Calculated properties

With PBE0@PBE, we obtain for LiO4I (I41/a) a calculated lowest direct bandgap of 4.409 eV.